DFT results

Calculations on aqueous [Cu(HO2)2(H2O)3] (square pyramidal, doublet, ligand bound by 2 O, protonated at O ×2; ligand, in any protonation state: peroxide) with B3LYP-D4/C-PCM with 12 explicit outer waters yield a mean bond length from Cu to the ligand's O of 1.964 Å, a mean bond length from Cu to water of 2.151 Å, a number of hydrogen bonds donated to the outer waters of 6 and a number of hydrogen bonds accepted from the outer waters of 6.